Calculated properties

[RPBE on r2SCAN geometries] NiSi2 (space group #225), K diffusion via vacancies, substitutional on the Si site, paired with V_Si (remark: the same calculation in r2SCAN missed its lab check): activation energy of diffusion at a fixed vacancy concentration = 0.33 eV
[DFT (r2SCAN)] Ti2AlC (space group #194), Ge diffusion via vacancies, substitutional on the Al site, paired with V_Al (remark: this method missed its lab check): activation energy of diffusion at a fixed vacancy concentration = 0.76 eV
[optB86b-vdW on r2SCAN geometries] Ta2N (space group P-31m), Pt migration by the vacancy mechanism, on Ta's site, paired with a vacancy of Ta (remark: the same calculation in r2SCAN missed its lab check): activation energy of diffusion at a fixed vacancy concentration = 3.02 eV
[optB86b-vdW on r2SCAN geometries] W2C (space group P-31m), Fe migration by the vacancy mechanism, on W's site, paired with a vacancy of W (remark: the same calculation in r2SCAN missed its lab check): activation energy of diffusion at a fixed vacancy concentration = 2.36 eV
[DFT (r2SCAN)] RuAl (space group #221), Bi diffusion via vacancies, substitutional on the Ru site, paired with V_Ru (remark: this method missed its lab check; may not be converged with the cell's size; an upper bound): activation energy of diffusion at a fixed vacancy concentration = 2.14 eV
[optB86b-vdW on r2SCAN geometries] NbSi2 (space group #180), Ga diffusion via vacancies, substitutional on the Si site, paired with V_Si (remark: the same calculation in r2SCAN missed its lab check): activation energy of diffusion at a fixed vacancy concentration = 0.70 eV
[optB86b-vdW on r2SCAN geometries] CuAl2 (space group I4/mcm), Cd migration by the vacancy mechanism, on Al's site, paired with a vacancy of Al (remark: the same calculation in r2SCAN missed its lab check; an upper bound): activation energy of diffusion at a fixed vacancy concentration = 0.42 eV
[RPBE on r2SCAN geometries] WC (space group #187), Pd diffusion via vacancies, substitutional on the W site, paired with V_W (remark: the same calculation in r2SCAN missed its lab check): activation energy of diffusion at a fixed vacancy concentration = 2.93 eV
[PBEsol on r2SCAN geometries] NbN (space group #187), Zn diffusion via vacancies, substitutional on the Nb site, paired with V_Nb (remark: the same calculation in r2SCAN missed its lab check): activation energy of diffusion at a fixed vacancy concentration = 2.01 eV
[RPBE on r2SCAN geometries] TaN (space group #189), Sn diffusion via vacancies, substitutional on the Ta site, paired with V_Ta (remark: the same calculation in r2SCAN missed its lab check; may not be converged with the cell's size): activation energy of diffusion at a fixed vacancy concentration = 4.58 eV
[RPBE on r2SCAN geometries] MoC (space group #187), Si diffusion via vacancies, substitutional on the C site, paired with V_C (remark: the same calculation in r2SCAN missed its lab check): activation energy of diffusion at a fixed vacancy concentration = 2.10 eV
[PBEsol on r2SCAN geometries] HfB2 (space group #191), W diffusion via vacancies, substitutional on the Hf site, paired with V_Hf (remark: the same calculation in r2SCAN missed its lab check; may not be converged with the cell's size; a lower path may be missing): activation energy of diffusion at a fixed vacancy concentration = 6.65 eV
[PBEsol on r2SCAN geometries] MoP (space group #187), Rh diffusion via vacancies, substitutional on the Mo site, paired with V_Mo (remark: the same calculation in r2SCAN missed its lab check): activation energy of diffusion at a fixed vacancy concentration = 3.73 eV
[optB86b-vdW on r2SCAN geometries] IrO2 (space group #136), Rh diffusion via vacancies, substitutional on the Ir site, paired with V_Ir (remark: the same calculation in r2SCAN missed its lab check): activation energy of diffusion at a fixed vacancy concentration = 4.36 eV
[RPBE on r2SCAN geometries] ScAl (space group #221), Re diffusion via vacancies, starting from an Re_Sc–V_Sc pair, whose minimum-energy arrangement puts Re on the Al sublattice (remark: the same calculation in r2SCAN missed its lab check): activation energy of diffusion at a fixed vacancy concentration = 1.08 eV
[DFT (r2SCAN)] HfC (space group #225), Nb diffusion via vacancies, substitutional on the Hf site, paired with V_Hf (remark: this method missed its lab check): activation energy of diffusion at a fixed vacancy concentration = 5.96 eV